Computed values

| Crystal | System | Method | Remark | Ta character at the bottom of the conduction band [%] | Ec(minority spin) − Ec(majority spin) [eV] |
|---|---|---|---|---|---|
| 2H-MoSe2 (P63/mmc) with Ta on 12.5% of the Mo sites (2.0×10²¹ cm⁻³) | bulk layered crystal, periodic array of neutral dopants, at the undoped r2SCAN+rVV10 lattice, no spin-orbit coupling | LAK on r2SCAN+rVV10 geometries | not checked against measurements | 1.6 | 0.023 |